{"formula": "MgCuGa5", "sg": "#123", "xc": "DFT (r2SCAN)", "number of electrons in occupied 3d states per Cu atom": 9.7, "centre of gravity of the occupied Cu 3d states with respect to the Fermi energy [eV]": -4.07, "number of electrons in occupied 4s states per Ga atom": 1.2, "centre of gravity of the occupied Ga 4s states with respect to the Fermi energy [eV]": -6.06, "number of electrons in occupied 4p states per Ga atom": 2.2, "centre of gravity of the occupied Ga 4p states with respect to the Fermi energy [eV]": -4.07}